DFT results

SnGeSi4N8 (I-4); HSE06; calculated maximum gap around the Fermi energy: 4.179 eV; calculated HOMO-LUMO energy gap ΔEHL: 4.179 eV
Sr2CrNbO6 (Fm-3m); r2SCAN (remark: not the ground state); V/N: 12 A^3/atom
Ga7P3As4 (R3), substitutional Hg on the Ga site (site 3 of 3), 1/14 substitution; PBEsol; substitution energy: 1.7 eV
TiIrCoAl (P4mm); MACE-MPA-0 (machine-learned potential); V/N: 13 A^3/atom